| compound | symmetry | system | theory | result |
|---|---|---|---|---|
| NH4Sn(SO4)F (010) | P2_1/c | SnO-terminated, with SO beneath | r²SCAN+rVV10 | outer atoms move out from slab middle (Sn) -0.11 Å; outer atoms move out from slab middle (O) -0.02 Å |
| CdZnSe2 | Pnma | (001) surface, ending in Se over Cd | r²SCAN+rVV10 | outer atoms move out from slab middle (Se) 0.09 Å |
| BaSe3 (101) | P-42_1m | Se-terminated, with Ba, Se and Se beneath | r²SCAN+rVV10 | outer atoms move out from slab middle (Se) 0.03 Å |
| Ca2FeO3Cl (101) | P4/nmm | O-terminated, with Fe beneath | r²SCAN+U | outer atoms move out from slab middle (O) 0.01 Å |
| Sr3Ag4In4 | Immm | (100) surface, ending in Sr3Ag4In4 over Sr3Ag4In4 | r²SCAN | outer atoms move out from slab middle (Ag) -0.11 Å; outer atoms move out from slab middle (In) 0.06 Å |
| P-Ti3AlC (110) | - | terminated by a half layer of Ti, with TiAlC beneath | r²SCAN | outer atoms move out from slab middle (Ti) -0.34 Å |
| ordered GeTe0.8Se0.2 (310) | I4/mmm | Ge5Te4Se-terminated, with Ge5Te4Se beneath | r²SCAN+rVV10 | outer atoms move out from slab middle (Te) -0.03 Å; outer atoms move out from slab middle (Se) -0.36 Å |
| Ag3In2(PO4)3 (010) | C2/c | terminated by a half layer of Ag4O4, with 2 O beneath | r²SCAN | outer atoms move out from slab middle (O) -0.25 Å |
| LaPO4 | P21/c | (001) surface, ending in O over 2 O | r²SCAN | outer atoms move out from slab middle (O) -0.05 Å |
| CaAl2As2O7 | R32 | (10-11) surface, ending in half a plane of Ca over O | r²SCAN | outer atoms move out from slab middle (Ca) -0.42 Å |
| HoNiGe2 (131) | Cmcm | Ni-terminated, with Ge beneath | r²SCAN | outer atoms move out from slab middle (Ni) -0.38 Å |
| BaTeSe3 (011) | Pnma | terminated by a half layer of Te, with Se beneath | r²SCAN+rVV10 | outer atoms move out from slab middle (Te) -0.27 Å |